Cs2Pb2S3 (I213)
functional: r2SCAN
density: 4.31 g/cc
ΔE vs. competing phases: 16 meV atom⁻¹
crystal binding energy relative to isolated atoms: 3.21 eV per atom

RbDyO2 (R-3m)
functional: r2SCAN
density: 6.81 g/cc
ΔE vs. competing phases: -110 meV atom⁻¹

ThBi (Pm-3m)
functional: PBE
density: 11.94 g/cc
ΔE vs. competing phases: 26 meV atom⁻¹
crystal binding energy relative to isolated atoms: 4.95 eV per atom
D(EF): 1.25 per eV per atom

PrAlSi (I41md)
functional: r2SCAN
density: 4.92 g/cc
ΔE vs. competing phases: -66 meV atom⁻¹
D(EF): 0.06 per eV per atom

rock-salt yttrium monoantimonide (Fm-3m)
functional: PBE
density: 5.86 g/cc
ΔE vs. competing phases: -227 meV atom⁻¹
crystal binding energy relative to isolated atoms: 4.62 eV per atom
D(EF): 0.14 per eV per atom
experiment: density = 5.97 g/cm³ (298 K), cohesive energy = 911 kJ/mol (heats of formation)

Ti3Cu2Ge3 (P63/mcm)
functional: r2SCAN
density: 6.72 g/cc
ΔE vs. competing phases: 198 meV atom⁻¹
crystal binding energy relative to isolated atoms: 4.51 eV per atom
D(EF): 0.34 per eV per atom

Ca3GeO5 (P63mc)
functional: r2SCAN
density: 3.52 g/cc
crystal binding energy relative to isolated atoms: 5.57 eV per atom
experiment: Ca3GeO5 (triclinic, P-1): density = 3.55 g/cm³

NaLiPtSb (F-43m)
functional: r2SCAN+rVV10
density: 8.34 g/cc
ΔE vs. competing phases: 121 meV atom⁻¹
crystal binding energy relative to isolated atoms: 3.43 eV per atom
D(EF): 0.35 per eV per atom

Cs2KBiF6 (R-3)
functional: r2SCAN
density: 4.75 g/cc
ΔE vs. competing phases: -18 meV atom⁻¹
crystal binding energy relative to isolated atoms: 3.84 eV per atom

Ca2RuSi (P4/nmm)
functional: r2SCAN+rVV10
density: 3.38 g/cc
ΔE vs. competing phases: -25 meV atom⁻¹
crystal binding energy relative to isolated atoms: 4.49 eV per atom
D(EF): 0.60 per eV per atom

antiperovskite Mn3RhN (Pm-3m)
functional: r2SCAN
density: 7.73 g/cc
ΔE vs. competing phases: -28 meV atom⁻¹
crystal binding energy relative to isolated atoms: 4.50 eV per atom
D(EF): 0.39 per eV per atom

LaBr2F (P63/mmc)
functional: r2SCAN+D3
density: 4.88 g/cc
ΔE vs. competing phases: 1 meV atom⁻¹

PbBi2O6 (P-31m)
functional: r2SCAN
density: 8.28 g/cc
ΔE vs. competing phases: 71 meV atom⁻¹
crystal binding energy relative to isolated atoms: 3.67 eV per atom

OsRh3 (P4/mmm)
functional: PBE
density: 14.69 g/cc
ΔE vs. competing phases: 24 meV atom⁻¹
crystal binding energy relative to isolated atoms: 6.37 eV per atom
D(EF): 1.27 per eV per atom

Cs2BiCuBr6 (Fm-3m)
functional: r2SCAN+rVV10
density: 5.14 g/cc
ΔE vs. competing phases: 12 meV atom⁻¹
crystal binding energy relative to isolated atoms: 2.98 eV per atom

Mg2Zn5Ge4TeO18 (P3)
functional: PBEsol
density: 5.89 g/cc

UPt5 (F-43m)
functional: r2SCAN
density: 19.38 g/cc
ΔE vs. competing phases: -10 meV atom⁻¹
crystal binding energy relative to isolated atoms: 6.27 eV per atom
D(EF): 0.46 per eV per atom

BaMgZnI6 (Pc)
functional: r2SCAN+rVV10
density: 4.71 g/cc
crystal binding energy relative to isolated atoms: 2.87 eV per atom

tellurium chloropentafluoride (TeClF5) (P1)
functional: r2SCAN+rVV10
density: 3.63 g/cc
ΔE vs. competing phases: 9 meV atom⁻¹
crystal binding energy relative to isolated atoms: 3.13 eV per atom

ThCr2Si2-type BaPd2As2 (I4/mmm)
functional: r2SCAN
density: 7.80 g/cc
ΔE vs. competing phases: 25 meV atom⁻¹
crystal binding energy relative to isolated atoms: 4.02 eV per atom
D(EF): 0.42 per eV per atom

Mg2PtZn (Fm-3m)
functional: r2SCAN
density: 7.98 g/cc
ΔE vs. competing phases: 68 meV atom⁻¹
crystal binding energy relative to isolated atoms: 3.19 eV per atom
D(EF): 0.27 per eV per atom

NaScB2O5 (P21/c)
functional: r2SCAN
density: 2.86 g/cc
ΔE vs. competing phases: -16 meV atom⁻¹
crystal binding energy relative to isolated atoms: 6.44 eV per atom

Ba2LaN2 (R-3m)
functional: rev-vdW-DF2
density: 5.47 g/cc
D(EF): 0.46 per eV per atom

NaCa2PdH5 (I4/mcm)
functional: r2SCAN
density: 3.04 g/cc
ΔE vs. competing phases: 32 meV atom⁻¹
crystal binding energy relative to isolated atoms: 2.87 eV per atom